r²SCAN gives monoclinic Li₃AgPu₂S₆ [C2/m] a conduction-band effective mass of 7.60 mₑ. r2SCAN+U gives LaFeTeO6 [P-31c] a mean atoms-in-molecules (AIM) basin volume for La of 19.3 Å3, a mean atoms-in-molecules (AIM) basin volume for Fe of 7.6 Å3, a mean atoms-in-molecules (AIM) basin volume for Te of 8.4 Å3 and a mean atoms-in-molecules (AIM) basin volume for O of 14.5 Å3.